compound	symmetry	functional	volume [Å³/atom]
Ca2CoO4	Pnma, orthorhombic	r2SCAN+U	14.4
CaPrAlO4	I4mm, tetragonal	DFT (r2SCAN)	11.9
Cs2AuSbBr6	Fm-3m	r2SCAN+rVV10	34.3
LuYN2	P4/mmm, tetragonal	r2SCAN+rVV10	13.9
PI5	P63/mmc, hexagonal	HSE06+D3	36.4
Ca2MnFeSn2	P-4m2, tetragonal	DFT (r2SCAN)	24.5
TaCoAs	Pnma	DFT (PBE)	14.0
MgSn2Cl6	R3	r2SCAN+rVV10	26.9